DFT results

| Crystal | Space group | Functional | Remark | ΔH_mix relative to PbBrI (P21/m) and PbBrCl (P21/m) [meV/atom] |
|---|---|---|---|---|
| Pb2Br2ICl | Pm | hybrid DFT (HSE06) | doubtful: it includes the strain energy of another functional's geometry | 12.76 |
| Pb4Br4ICl3 | Cm | hybrid DFT (HSE06) | doubtful: it includes the strain energy of another functional's geometry | 17.95 |